First-principles data

compound; symmetry; method; unit-cell edge length a [Å]; c [Å]
tetragonal ordered Ga₀.₇₅Al₀.₂₅As; I4̄2m; DFT-PBEsol; 5.689; 11.38